Calculated properties

In-Zn-O in the amorphous phase (In:Zn at. ratio 1:1), O atom (neighbours Zn at 1.94 Å (which has 3 O), Zn at 2.00 Å (4 O), In at 2.21 Å (6 O), In at 2.25 Å (6 O); 2.89 Å from the defect) at an O vacancy holding two H (charge 0; as two H on metals; the missing O was bonded to 3 In; nearest metals In at 1.9 Å, In at 2.3 Å, In at 2.4 Å, Zn at 3.2 Å and Zn at 3.3 Å) by HSE06 ΔSCF on r2SCAN geometries (remark: not checked against measurements; a learned potential made the glass; includes a lasting rearrangement of the glass) => O 1s BE shift vs. mean O BE of the defect-free film -0.12 eV
gaseous InF3(NCMe), name: (acetonitrile)trifluoroindium by binary-encounter-Bethe (BEB) theory on G0W0 levels//ωB97X-D3(BJ) (remark: not checked against measurements) => total cross section for ionization by electron impact at 15 eV 0.512 Å², total cross section for ionization by electron impact at 20 eV 2.77 Å², total cross section for ionization by electron impact at 30 eV 6.87 Å², total cross section for ionization by electron impact at 50 eV 11.3 Å², total cross section for ionization by electron impact at 70 eV 13.0 Å², total cross section for ionization by electron impact at 100 eV 13.6 Å²
an O vacancy with added NH near the interface of Al2O3 on Al0.25Ga0.75N(0001), 0.8 Å into the amorphous Al2O3 from interface 1, the Ga face, (0001), of Al0.25Ga0.75N against Al2O3 by HISS (remark: one site in one model; not checked against measurements) => NH-radical binding energy (bound if >0), q = +1 before and after binding 3.87 eV, NH-radical binding energy (bound if >0), q = 0 before and after binding 6.09 eV, E_b (positive = bound) vs. free NH radical, E_F = E_CBM of Al0.25Ga0.75N 6.09 eV
CuAu-I ordered In0.5Ga0.5As [P-4m2, #115], tantalum-for-gallium substitution, an ordered alloy, in its lowest form at each charge by r2SCAN (remark: not checked against measurements) => lowest principal value of the defect elastic dipole, q = +2, Fermi energy at the valence-band maximum (expansion positive) 0.9 eV, P_2 (principal elastic dipole components ordered P_1 ≤ P_2 ≤ P_3, positive = expansive), q = +2, E_F = E_VBM 6.7 eV, P_max(q = +2, E_F = E_VBM), largest eigenvalue of the elastic dipole tensor (positive = expansion) 6.7 eV